Calculated properties

| crystal | symmetry | theory | result |
|---|---|---|---|
| Cr1 O6 Sm1 Te1 | P3̄1c | r2SCAN+U | root-mean-square displacement of oxygen along the c axis at 298 K 0.082 angstrom; 298 K rms displacement ⟨u_⊥c²⟩^(1/2) of oxygen atoms 0.077 angstrom |
| olivine manganese(II) orthogermanate | - | r2SCAN+U | √⟨u_a²⟩ of O at 298 K 0.092 angstrom; root-mean-square displacement of oxygen atoms along b at 298 K 0.090 angstrom; root-mean-square displacement of oxygen along the c axis at 298 K 0.079 angstrom |
| Ba1 Ni1 O6 Te1 | P312 | r2SCAN+U | root-mean-square displacement of oxygen along the c axis at 298 K 0.093 angstrom; 298 K rms displacement ⟨u_⊥c²⟩^(1/2) of oxygen atoms 0.085 angstrom |
| GeO₂ (germanium(IV) oxide) | Pna2₁ | r2SCAN | √⟨u_a²⟩ of Ge at 298 K 0.096 angstrom; root-mean-square displacement of germanium atoms along b at 298 K 0.094 angstrom; root-mean-square displacement of germanium along the c axis at 298 K 0.097 angstrom; √⟨u_a²⟩ of O at 298 K 0.132 angstrom; root-mean-square displacement of oxygen atoms along b at 298 K 0.113 angstrom; root-mean-square displacement of oxygen along the c axis at 298 K 0.122 angstrom |
| BaO₂ (barium dioxide) | C2/c | r2SCAN | √⟨u_a²⟩ of Ba at 298 K 0.090 angstrom; root-mean-square displacement of barium atoms along b at 298 K 0.086 angstrom; root-mean-square displacement of barium along the c axis at 298 K 0.090 angstrom; √⟨u_a²⟩ of O at 298 K 0.114 angstrom; root-mean-square displacement of oxygen atoms along b at 298 K 0.121 angstrom; root-mean-square displacement of oxygen along the c axis at 298 K 0.125 angstrom |
| Ru7 W1 | P6̄m2 | r2SCAN | root-mean-square displacement of tungsten along the c axis at 298 K 0.052 angstrom; 298 K rms displacement ⟨u_⊥c²⟩^(1/2) of tungsten atoms 0.048 angstrom; root-mean-square displacement of ruthenium along the c axis at 298 K 0.051 angstrom; 298 K rms displacement ⟨u_⊥c²⟩^(1/2) of ruthenium atoms 0.049 angstrom |
| MgAl₂S₄ (magnesium thioaluminate) | R3̄m | r2SCAN+rVV10 | root-mean-square displacement of magnesium along the c axis at 298 K 0.117 angstrom; 298 K rms displacement ⟨u_⊥c²⟩^(1/2) of magnesium atoms 0.102 angstrom; root-mean-square displacement of aluminum along the c axis at 298 K 0.100 angstrom; 298 K rms displacement ⟨u_⊥c²⟩^(1/2) of aluminum atoms 0.090 angstrom; root-mean-square displacement of sulfur along the c axis at 298 K 0.099 angstrom; 298 K rms displacement ⟨u_⊥c²⟩^(1/2) of sulfur atoms 0.093 angstrom |
| WSb2O6 | P21 | r2SCAN | √⟨u_a²⟩ of O at 298 K 0.094 angstrom; root-mean-square displacement of oxygen atoms along b at 298 K 0.112 angstrom; root-mean-square displacement of oxygen along the c axis at 298 K 0.094 angstrom |
| chalcopyrite TlCuS₂ | I4̄2d | r2SCAN | root-mean-square displacement of thallium along the c axis at 298 K 0.121 angstrom; 298 K rms displacement ⟨u_⊥c²⟩^(1/2) of thallium atoms 0.117 angstrom; root-mean-square displacement of copper along the c axis at 298 K 0.125 angstrom; 298 K rms displacement ⟨u_⊥c²⟩^(1/2) of copper atoms 0.129 angstrom; root-mean-square displacement of sulfur along the c axis at 298 K 0.107 angstrom; 298 K rms displacement ⟨u_⊥c²⟩^(1/2) of sulfur atoms 0.106 angstrom |
| Ba1 Ca1 O9 P2 V1 | P2₁/c | r2SCAN+U | √⟨u_a²⟩ of O at 298 K 0.103 angstrom; root-mean-square displacement of oxygen atoms along b at 298 K 0.098 angstrom; root-mean-square displacement of oxygen along the c axis at 298 K 0.103 angstrom |
| BiSe₂ (bismuth diselenide) | C2/m | r2SCAN+rVV10 | √⟨u_a²⟩ of Bi at 298 K 0.134 angstrom; root-mean-square displacement of bismuth atoms along b at 298 K 0.127 angstrom; root-mean-square displacement of bismuth along the c axis at 298 K 0.135 angstrom; √⟨u_a²⟩ of Se at 298 K 0.137 angstrom; root-mean-square displacement of selenium atoms along b at 298 K 0.125 angstrom; root-mean-square displacement of selenium along the c axis at 298 K 0.116 angstrom |
| Cs2 Li2 Te4 Th1 | C2/m | r2SCAN+rVV10 | √⟨u_a²⟩ of Cs at 298 K 0.154 angstrom; root-mean-square displacement of cesium atoms along b at 298 K 0.156 angstrom; root-mean-square displacement of cesium along the c axis at 298 K 0.149 angstrom; √⟨u_a²⟩ of Li at 298 K 0.143 angstrom; root-mean-square displacement of lithium atoms along b at 298 K 0.143 angstrom; root-mean-square displacement of lithium along the c axis at 298 K 0.168 angstrom |
| Ba1 Mn1 O6 Te1 | P312 | r2SCAN+U | root-mean-square displacement of oxygen along the c axis at 298 K 0.094 angstrom; 298 K rms displacement ⟨u_⊥c²⟩^(1/2) of oxygen atoms 0.087 angstrom |
| Rb5SiO4(OH) | C2/m | r2SCAN | √⟨u_a²⟩ of Rb at 298 K 0.135 angstrom; root-mean-square displacement of rubidium atoms along b at 298 K 0.143 angstrom; root-mean-square displacement of rubidium along the c axis at 298 K 0.138 angstrom; √⟨u_a²⟩ of H at 298 K 0.228 angstrom; root-mean-square displacement of hydrogen atoms along b at 298 K 0.158 angstrom; root-mean-square displacement of hydrogen along the c axis at 298 K 0.310 angstrom |
| Ca1 O3 Pt1 | Cmcm | r2SCAN | √⟨u_a²⟩ of Ca at 298 K 0.067 angstrom; root-mean-square displacement of calcium atoms along b at 298 K 0.073 angstrom; root-mean-square displacement of calcium along the c axis at 298 K 0.079 angstrom; √⟨u_a²⟩ of Pt at 298 K 0.046 angstrom; root-mean-square displacement of platinum atoms along b at 298 K 0.053 angstrom; root-mean-square displacement of platinum along the c axis at 298 K 0.051 angstrom |
| Lu₂Si₂O₇ (lutetium disilicate) | C2/m | r2SCAN | √⟨u_a²⟩ of O at 298 K 0.080 angstrom; root-mean-square displacement of oxygen atoms along b at 298 K 0.094 angstrom; root-mean-square displacement of oxygen along the c axis at 298 K 0.086 angstrom |
| Cu2 K2 S4 Th1 | C2/m | r2SCAN | √⟨u_a²⟩ of K at 298 K 0.137 angstrom; root-mean-square displacement of potassium atoms along b at 298 K 0.138 angstrom; root-mean-square displacement of potassium along the c axis at 298 K 0.136 angstrom; √⟨u_a²⟩ of Cu at 298 K 0.118 angstrom; root-mean-square displacement of copper atoms along b at 298 K 0.136 angstrom; root-mean-square displacement of copper along the c axis at 298 K 0.134 angstrom |
| diaspore (aluminium oxide hydroxide) | Pnma | r2SCAN | √⟨u_a²⟩ of Al at 298 K 0.057 angstrom; root-mean-square displacement of aluminum atoms along b at 298 K 0.053 angstrom; root-mean-square displacement of aluminum along the c axis at 298 K 0.060 angstrom; √⟨u_a²⟩ of O at 298 K 0.063 angstrom; root-mean-square displacement of oxygen atoms along b at 298 K 0.062 angstrom; root-mean-square displacement of oxygen along the c axis at 298 K 0.062 angstrom |
| NaSrP3O9 | P-1 | r2SCAN | √⟨u_a²⟩ of P at 298 K 0.075 angstrom; root-mean-square displacement of phosphorus atoms along b at 298 K 0.088 angstrom; root-mean-square displacement of phosphorus along the c axis at 298 K 0.083 angstrom; √⟨u_a²⟩ of O at 298 K 0.104 angstrom; root-mean-square displacement of oxygen atoms along b at 298 K 0.116 angstrom; root-mean-square displacement of oxygen along the c axis at 298 K 0.108 angstrom |
| Bi1 Lu1 O3 | Pnma | r2SCAN | √⟨u_a²⟩ of O at 298 K 0.091 angstrom; root-mean-square displacement of oxygen atoms along b at 298 K 0.096 angstrom; root-mean-square displacement of oxygen along the c axis at 298 K 0.087 angstrom |
| Ce1 Rb2 S6 Sc2 | C2/m | r2SCAN+rVV10 | √⟨u_a²⟩ of Sc at 298 K 0.087 angstrom; root-mean-square displacement of scandium atoms along b at 298 K 0.089 angstrom; root-mean-square displacement of scandium along the c axis at 298 K 0.109 angstrom; √⟨u_a²⟩ of S at 298 K 0.097 angstrom; root-mean-square displacement of sulfur atoms along b at 298 K 0.098 angstrom; root-mean-square displacement of sulfur along the c axis at 298 K 0.103 angstrom |
| Fe1 Nb2 Ni1 Sn2 | I4̄2d | r2SCAN | root-mean-square displacement of tin along the c axis at 298 K 0.063 angstrom; 298 K rms displacement ⟨u_⊥c²⟩^(1/2) of tin atoms 0.063 angstrom |
| Al1 Cu1 Ge1 Se4 | I4̄ | r2SCAN | root-mean-square displacement of copper along the c axis at 298 K 0.131 angstrom; 298 K rms displacement ⟨u_⊥c²⟩^(1/2) of copper atoms 0.125 angstrom; root-mean-square displacement of aluminum along the c axis at 298 K 0.096 angstrom; 298 K rms displacement ⟨u_⊥c²⟩^(1/2) of aluminum atoms 0.105 angstrom; root-mean-square displacement of germanium along the c axis at 298 K 0.095 angstrom; 298 K rms displacement ⟨u_⊥c²⟩^(1/2) of germanium atoms 0.093 angstrom |
| Ca2 Se6 Tl3 U1 | C2/m | r2SCAN+rVV10 | √⟨u_a²⟩ of U at 298 K 0.085 angstrom; root-mean-square displacement of uranium atoms along b at 298 K 0.083 angstrom; root-mean-square displacement of uranium along the c axis at 298 K 0.096 angstrom; √⟨u_a²⟩ of Se at 298 K 0.107 angstrom; root-mean-square displacement of selenium atoms along b at 298 K 0.107 angstrom; root-mean-square displacement of selenium along the c axis at 298 K 0.114 angstrom |